crystal & space group & method & remark & result & expt. \\
\hline
ZrTa$_{4}$C$_{5}$ & R$\bar{3}$m, no. 166 & PET-OMAD-S (machine-learned potential) & - & C44 210.0 GPa & - \\
GaAlP$_{2}$ & P3m1, no. 156 & MACE-MPA-0+D3(BJ) (machine-learned potential) & - & C44 35.14 GPa; polycrystalline Poisson's ratio ν (Hill average) 0.300; Vickers hardness predicted by an empirical model 6.488 GPa; v$_{L}$ (polycrystal) 6.820 km/s; transverse elastic wave velocity in the polycrystal 3.643 km/s; Debye temperature from elastic constants 443.8 K & - \\
Al2GaInO6 & #146 & MACE-MPA-0 (machine-learned potential) & - & C44 89.45 GPa; polycrystalline Poisson's ratio ν (Hill average) 0.281; v$_{L}$ (polycrystal) 7.618 km/s; transverse elastic wave velocity in the polycrystal 4.203 km/s; Debye temperature from elastic constants 647.9 K & - \\
CsRbCa$_{2}$Cl$_{6}$ & P4/mmm, no. 123 & PET-OMat-S (machine-learned potential) & - & C44 9.02 GPa & - \\
Mg3Pt3As4 & P-43m & PET-OMat-S (machine-learned potential) & - & C44 12.05 GPa & - \\
Mg$_{2}$GeSiO$_{6}$ & R3, no. 146 & MACE-MPA-0 (machine-learned potential) & - & C44 85.20 GPa; polycrystalline Poisson's ratio ν (Hill average) 0.250; v$_{L}$ (polycrystal) 8.613 km/s; transverse elastic wave velocity in the polycrystal 4.976 km/s; Debye temperature from elastic constants 775.1 K & - \\
ZrSiC$_{2}$ & P3m1, no. 156 & SevenNet-0 (machine-learned potential) & - & C44 39.58 GPa; polycrystalline Poisson's ratio ν (Hill average) 0.362; v$_{L}$ (polycrystal) 7.891 km/s; transverse elastic wave velocity in the polycrystal 3.673 km/s; Debye temperature from elastic constants 519.3 K & - \\
CdHg$_{2}$SeTe$_{2}$ & P3m1, no. 156 & PBE & - & C44 11.51 GPa; polycrystalline Poisson's ratio ν (Hill average) 0.341; v$_{L}$ (polycrystal) 2.826 km/s; transverse elastic wave velocity in the polycrystal 1.388 km/s; Debye temperature from elastic constants 142.6 K & - \\
Pt2NiCu & P-6m2 & SevenNet-0 (machine-learned potential) & - & C44 47.45 GPa; polycrystalline Poisson's ratio ν (Hill average) 0.394; v$_{L}$ (polycrystal) 4.501 km/s; transverse elastic wave velocity in the polycrystal 1.886 km/s; Debye temperature from elastic constants 264.3 K & - \\
Mn3Co3Si2 & P-4m2 & PET-OMat-S (machine-learned potential) & - & C44 111.2 GPa & - \\
MgCdSeTe & P3m1 & PET-MAD-S 1.6 (machine-learned potential) & - & C44 10.88 GPa; polycrystalline Poisson's ratio ν (Hill average) 0.352; v$_{L}$ (polycrystal) 3.550 km/s; transverse elastic wave velocity in the polycrystal 1.697 km/s; Debye temperature from elastic constants 180.8 K & - \\
Cu$_{2}$SnSiO$_{4}$ & P$\bar{3}$m1, no. 164 & SevenNet-l3i5 (machine-learned potential) & - & C44 27.17 GPa & - \\
SrAl$_{2}$PbO$_{6}$ & P4/mmm, no. 123 & MACE-MPA-0 (machine-learned potential) & - & C44 68.16 GPa & - \\
AlBiFe2O6 & R3 & MACE-MPA-0 (machine-learned potential) & - & C44 54.91 GPa; polycrystalline Poisson's ratio ν (Hill average) 0.328; v$_{L}$ (polycrystal) 6.068 km/s; transverse elastic wave velocity in the polycrystal 3.072 km/s; Debye temperature from elastic constants 454.3 K & - \\
palladium (Pd) & Fm$\bar{3}$m, no. 225 & PBEsol & - & C44 77.24 GPa; transverse elastic wave velocity in the polycrystal 2.087 km/s; Debye temperature from elastic constants 287.2 K & C44 71.2 GPa (fcc, 0 K), transverse speed of sound 2.005 km/s (cubic, 0 K), Debye temperature 274 K (low-temperature value) \\
wurtzite SiGe & P6$_{3}$mc, no. 186 & MACE-MPA-0 (machine-learned potential) & - & C44 41.86 GPa; polycrystalline Poisson's ratio ν (Hill average) 0.249; Vickers hardness predicted by an empirical model 7.011 GPa; v$_{L}$ (polycrystal) 6.032 km/s; transverse elastic wave velocity in the polycrystal 3.485 km/s; Debye temperature from elastic constants 411.9 K & - \\
AuGa$_{2}$ & Fm$\bar{3}$m, no. 225 & r²SCAN+D4 & - & C44 7.22 GPa; polycrystalline Poisson's ratio ν (Hill average) 0.456; v$_{L}$ (polycrystal) 3.159 km/s; transverse elastic wave velocity in the polycrystal 0.896 km/s; Debye temperature from elastic constants 114.7 K & Debye temperature 140 K (from 197Au recoil-free fraction, Mössbauer recoil-free fraction) \\
Sn$_{2}$TiS$_{3}$Se$_{3}$ & P3m1, no. 156 & MACE-MPA-0+D3(BJ) (machine-learned potential) & - & C44 9.60 GPa & - \\
TiNbCo$_{3}$Al$_{3}$ & P$\bar{4}$m2, no. 115 & PET-OMat-S (machine-learned potential) & - & C44 79.07 GPa; polycrystalline Poisson's ratio ν (Hill average) 0.332 & - \\
BiScSe$_{2}$Te & R3m, no. 160 & PET-MAD-S 1.6+D3(BJ) (machine-learned potential) & - & C44 23.61 GPa; polycrystalline Poisson's ratio ν (Hill average) 0.224 & - \\
CdHgSTe & R3m, no. 160 & PBE & doubtful & C44 11.02 GPa; polycrystalline Poisson's ratio ν (Hill average) 0.358; v$_{L}$ (polycrystal) 3.013 km/s; transverse elastic wave velocity in the polycrystal 1.419 km/s; Debye temperature from elastic constants 150.0 K & - \\
YSc$_{2}$N$_{3}$ & I4/mmm, no. 139 & PBEsol & - & C44 145.8 GPa; polycrystalline Poisson's ratio ν (Hill average) 0.197; v$_{L}$ (polycrystal) 8.800 km/s; transverse elastic wave velocity in the polycrystal 5.408 km/s; Debye temperature from elastic constants 769.3 K & - \\
HfCoNiSi2 & I-4m2 & SevenNet-0 (machine-learned potential) & - & C44 46.14 GPa & - \\
CoAg$_{2}$ & P$\bar{3}$m1, no. 164 & EAM (force field) & not the ground state & C44 40.61 GPa; polycrystalline Poisson's ratio ν (Hill average) 0.342; v$_{L}$ (polycrystal) 4.412 km/s; transverse elastic wave velocity in the polycrystal 2.163 km/s; Debye temperature from elastic constants 292.1 K & - \\